1. FrK2Ag3Sb2 [R-3m]: PBEsol formation energy -0.3 eV/atom